Computed values

Crystal  Space group  Case  Functional  Remark  Result
Zn₅VHf₆(010) surface  No. 65  film thickness 13.9 Å  r²SCAN  -  magnetic moment 0.08 μB/atom
GaCs₃F₆(112̄0) surface  No. 148  film thickness 10.1 Å  r²SCAN+SOC  doubtful: it includes the strain energy of another functional's geometry  surface formation energy 0.29 J m⁻²
Ta₂Nb₅TiC₆  No. 38  -  GGA-PBEsol  -  cell volume per atom 12.1 Å³ per atom
Au₂Ba(110) surface  No. 141  film thickness 4.7 Å  vdW-DF  doubtful: it includes the strain energy of another functional's geometry  surface formation energy 0.67 J m⁻²
Pd₂Sc₃Mg(110) surface  No. 123  film thickness 11.9 Å  HSE06  -  WF 3.61 eV
TiMo2Mn  F-43m  Ni substituting for Mn, 1 in 8  GGA-PBEsol  -  electronic DOS in a window of about ±0.4 eV centered on the Fermi energy 0.718 states/eV per atom
ZnC4H2O4  C2/c  Si substituting for C (next to 1 H), 1 in 16  r²SCAN  doubtful: it includes the strain energy of another functional's geometry  ΔE_sub 1.57 eV
ordered SnS₁.₂Se₀.₈  No. 164  V_Se (q = 0) (site 2 of 2), 45-atom cell, chemical potentials of the pure elements  r²SCAN+D3(BJ)+SOC  doubtful: it includes the strain energy of another functional's geometry  formation enthalpy 1.53 eV
A15 PtTi₃  -  In_Ti, on 1 of 24 sublattice sites  r²SCAN+SOC  -  ΔE_sub 0.53 eV
Co₂La₃Ge₄(010) surface  No. 12  film thickness 4.2 Å  HSE06  -  theoretical energy band gap 0.00 eV
SnCa₂Te₃  No. 71  -  GGA-PBEsol  -  cell volume per atom 31.4 Å³ per atom
NiRuSc₂  No. 225  Ni_Ru (q = 0), 32 atoms per supercell  r²SCAN  -  avg. 1NN radial relaxation around the defect (+ outward, − inward) 0.000 angstrom; largest atomic shift in the host crystal 0.006 angstrom